At the r²SCAN level, NbCo3NiAg in No. 160 (remark: doubtful) shows an orbital moment of the most magnetic element of 0.070 Bohr magnetons and an enthalpy of mixing ΔH_mix from the F-43m end members NbCo4Ag and NbNi4Ag of 8.682 meV/atom.